W diffusion along the coincidence interface of Mo(110) with Si-terminated 3C-SiC(111), lattices matched 6:5 by surface cells, in-plane rotation 19.5°, SiC lattice strained to fit by 2.3% and 0.2% / RPBE (remark: the same calculation in r2SCAN missed its lab check; an idealized interface; may depend on the cell's width) / energy barrier for migration along [-111] of the pair formed by W on a Mo site and a Mo vacancy 2.21 eV / energy barrier for migration along [1-12] of the pair formed by W on a Mo site and a Mo vacancy 2.21 eV / W interstitial(cy) migration barrier along [-111] 1.32 eV / W interstitial(cy) migration barrier along [1-12] 1.97 eV